rev-vdW-DF2 gives CH₃C(CH₃)N on the Al/Ni-terminated (110) surface of NiAl (remark: this method missed its lab check) a formation energy referenced to gas-phase CH₄, NH₃ and H₂ of 2.04 eV. optB88-vdW//rev-vdW-DF2 gives SiF₃ on Si/Ir(211) at an Si precoverage of 16.4 atoms/nm² (slab cell with a surface area of 1.09 nm²) (remark: the same calculation in rev-vdW-DF2 missed its lab check on clean surfaces; the surface itself rearranges; the layer rearranges into a lower form than its reference; the layer is metastable) a formation energy referenced to gas-phase HF, SiH₄ and H₂ of -4.84 eV and an adsorption energy relative to that on the clean surface (positive = destabilized) of 0.57 eV. r2SCAN gives a self-trapped hole center in the peroxide configuration (q = +2) in amorphous In-Ga-Zn oxide (2:3:1 cation ratio) (in a few-Å radius around an O site at the VB edge (original nearest neighbors Zn 1.90 Å, Zn 1.92 Å, In 2.07 Å), EF at the CB edge, perfect film as reference) (remark: a learned potential made the glass; not checked against measurements, and a related check on crystals missed; one site in one model; the holes would rather be in the valence band) a defect formation energy E^f[X^q] for q = +2 of 2.85 eV. rev-vdW-DF2 predicts that TaNCl₂* on the N-terminated ε-TaN(101̄1) surface (remark: this method missed its lab check; some starts fell apart, so it may be short-lived) has a formation energy relative to Ta(s), HCl(g), NH₃(g) and H₂(g) of -5.42 eV.